PbCdTe2 (11-20) in R-3m, film thickness 4.5 Å
functional: DFT-LDA
surface energy: 0.27 J/m2